When tetrakis(ethylmethylamido)hafnium adsorbed on a full inhibitor layer of butanal (bound by butanal → C4H8O*; 0.9 per nm²) on amorphous Si3N4 film surface with NH2 and NH site densities of 4.3 and 4.3 nm⁻², respectively (1.16 nm² supercell) is calculated with rev-vdW-DF2//r2SCAN+rVV10 (remark: not checked against measurements; crowded by its periodic images; one patch of a glass that a learned potential made; the slab has a lower form), the energy of molecular adsorption, with negative values meaning bound is -1.18 eV.
We ran HSE06-D3(BJ)//r2SCAN+rVV10 on MoCl5 adsorbed on a full inhibitor layer of butanethiol (bound by BuSH → C4H9S* + H*; 0.7 per nm²) on amorphous SiO2 after drying, with exposed, strained Si and a free OH coverage of 1.4 per nm² (1.45 nm² supercell) (remark: not checked against measurements; one patch of a glass that a learned potential made; the slab has a lower form) and found that its energy of molecular adsorption, with negative values meaning bound is -1.04 eV.
We ran rev-vdW-DF2//r2SCAN+rVV10 on bis(ethylcyclopentadienyl)ruthenium adsorbed on bare Ru(0001) (1.01 nm² cell) (remark: this method missed its lab check on desorption; crowded by its periodic images; the adsorbed molecule has a nearly broken bond) and found that its energy of molecular adsorption, with negative values meaning bound is -2.21 eV.
When bis(ethylcyclopentadienyl)ruthenium adsorbed on a full inhibitor layer of 3-hexyne (bound by hexyne + H* → C6H11*; 2.5 per nm²) on amorphous HfO2 with 6.7 OH per nm² (1.19 nm² cell) is calculated with HSE06-D3(BJ)//r2SCAN+rVV10 (remark: not checked against measurements; one patch of a glass that a learned potential made), the energy of molecular adsorption, with negative values meaning bound is -0.75 eV.
When dichlorobis(cyclopentadienyl)hafnium adsorbed on a full inhibitor layer of butanethiol (bound by BuSH → C4H9* + S* + ½ H2; 2.7 per nm²), less one molecule per cell, on clean tungsten (110) surface (1.48 nm² supercell) is calculated with optB88-vdW//r2SCAN+rVV10 (remark: not checked against measurements; the inhibitors move aside, over an unknown barrier), the energy of molecular adsorption, with negative values meaning bound is -1.15 eV.
We ran rev-vdW-DF2//r2SCAN+rVV10 on Mo(CO)6 adsorbed on a full inhibitor layer of 1-octanethiol (bound by OctSH + OH* → C8H17S* + H2O; 4.5 per nm²) on OH-terminated amorphous Al2O3 (7.2 OH nm⁻²) (1.11 nm² supercell) (remark: not checked against measurements; one patch of a glass that a learned potential made; the slab has a lower form) and found that its energy of molecular adsorption, with negative values meaning bound is -0.35 eV.
We ran r2SCAN+rVV10 on bis(cyclopentadienyl)dihydridomolybdenum adsorbed on a full inhibitor layer of aniline (bound by aniline → C6H6N* + ½ H2; 4.5 per nm²) on pristine TiN(100) (1.78 nm² supercell) (remark: not checked against measurements; its electronic state is in doubt) and found that its energy of molecular adsorption, with negative values meaning bound is -0.54 eV.
We ran optB88-vdW//r2SCAN+rVV10 on Si2Cl6 adsorbed on a full inhibitor layer of butanethiol (bound by BuSH → C4H9S* + ½ H2; 6.1 per nm²), less one molecule per cell, on bare Cu(111) (1.48 nm² cell) (remark: not checked against measurements) and found that its energy of molecular adsorption, with negative values meaning bound is -0.81 eV.
When MoOCl4 adsorbed on a full inhibitor layer of aniline (bound by aniline → C6H6N* + ½ H2; 2.6 per nm²) on clean molybdenum (110) surface (1.54 nm² supercell) is calculated with r2SCAN+rVV10 (remark: not checked against measurements; the adsorbed precursor is ionized, so this holds only at about one per cell), the energy of molecular adsorption, with negative values meaning bound is -2.67 eV.